First-principles data

Compound, Space group, Case, Method, Remark, Result
cubic Pt₆GaSb, "Fm3̄m, cubic", -, SG4, -, mean atomic volume 15.5 Å3/atom
In3AlP3As, Amm2, -, SevenNet-0 (machine-learned potential), -, mean atomic volume 25.6 Å3/atom
rhombohedral CdAlSbSe, "R3m, rhombohedral", -, SevenNet-l3i5 (machine-learned potential), -, mean atomic volume 30.0 Å3/atom
CaBePH, P3m1, -, HLE17, -, hole conductivity effective mass (directional harmonic mean) 0.697 m0
tetragonal MoCr₇, "I4/mmm, tetragonal", "+2% biaxial strain in (001), no Poisson relaxation", MACE-MPA-0 (machine-learned potential), without LO-TO splitting, top zone-centre optical mode 294 cm^-1
Ga4AlN3Sb2, R3m, -, DFT (LDA), doubtful, D(E) averaged from about 0.2 eV below to about 0.2 eV above EF 0.196 states/eV per atom
monoclinic SnPbGe₃Si₃, "Pm, monoclinic", -0.8% (001) biaxial strain, SevenNet-0 (machine-learned potential), without LO-TO splitting, top zone-centre optical mode 341 cm^-1
rhombohedral Cu₂TeI₆, "R3̄, rhombohedral", -, r2SCAN+D3(BJ), doubtful, hole conductivity effective mass (directional harmonic mean) 0.652 m0
hexagonal HfPdSi, "P6̄2m, hexagonal", -, PET-OMAD-S (machine-learned potential), without LO-TO splitting, top zone-centre optical mode 348 cm^-1
orthorhombic Ta₂Al₅Co, "Cmmm, orthorhombic", -, PET-OMat-S (machine-learned potential), not the ground state, enthalpy of formation -0.19 eV atom⁻¹
Heusler NbNi₂Ga, "Fm3̄m, cubic", -, HSE12s, without LO-TO splitting, top zone-centre optical mode 210 cm^-1
tetragonal LaTi₂SnC, "P4/mmm, tetragonal", -, PET-OMat-S (machine-learned potential), -, enthalpy of formation -0.29 eV atom⁻¹